Simulation summary

PBEsol gives HgPb4STe4 (space group #160) a volume of 30 Å³ per atom.
SCAN+rVV10 gives TlLiGeF6 (space group #149) a theoretical band gap of 5.4 eV.
PBEsol predicts that GaPt2CaSi (space group #107) has a formation energy of -0.9 eV per atom.
PET-OMAD-S (machine-learned potential) gives GaIn3As4 (space group P2/m) (at 1.5 GPa) a volume of 22 Å³ per atom.